Compound & System & Method & Zr–O(leaving group) distance [Å] & Imag. freq. (abs. value) [cm⁻¹] \\
\hline
transition state 3 in the aqueous-phase Zr–O scission of the ZrO₂ model cluster Zr(OH)F₂-OZr(OH)₃ by HF & 3 further explicit waters, etchant at 1 mol/L, a path on which the metal first binds the new group; at this point: Zr-O breaks & B3LYP-D4/C-PCM & 3.220 & 59 \\
the second transition state in the aqueous cleavage of the Zr-O bond of Zr(OH)F2-OZr(OH)3 (a cluster model of ZrO2) by HF with H3O⁺ & 3 further explicit waters, etchant at 1 mol/L, its parts already together, a path on which the metal first binds the new group; at this point: 2 H transfers & B3LYP-D4/C-PCM & 2.106 & 395 \\